Calculated properties

With LAK on r2SCAN geometries, we obtain for an In atom (bonded to 5 O; 2.65 Å from the defect) at interstitial H (charge -1; as a hydroxyl; nearest metals Zn at 2.5 Å, In at 2.7 Å, Zn at 2.7 Å, Ga at 3.0 Å and Zn at 3.2 Å) in reduced-density amorphous InGaZnO4 (ρ = 5.24 g cm⁻³) (remark: such values missed their lab check, which had only other elements; a learned potential made the glass; metals trap two of the electrons, and in HSE06 such forms are almost never as stable as charge +1; includes a lasting rearrangement of the glass; the sign means little, as η is near 1) a C_Q(¹¹⁵In) of -146 MHz.